Calculated properties

Re$_{4}$CoNiSn$_{6}$ (Immm)
functional: SevenNet-0 (machine-learned potential)
remark: doubtful: the cell and its end members may not have kept one structure
energy of mixing ΔE$_{mix}$ (reference states: Re$_{2}$CoSn$_{3}$ and Re$_{2}$NiSn$_{3}$, both in space group Cmmm): 1.120 meV atom⁻¹